First-principles data

Within r²SCAN, CoFeMg3Nb [F-43m, #216] is found to have a volume per atom of 17.4 A^3/atom. Within r²SCAN+rVV10, CoC4 [Fmmm] is found to have a volume per atom of 7.7 A^3/atom. Within r²SCAN, Al2MoO5 [P21/c, #14] is found to have a volume per atom of 9.4 A^3/atom. Ag4PtSe3 [P-1, #2] was studied in r²SCAN+rVV10, where its volume per atom equals 19.8 A^3/atom.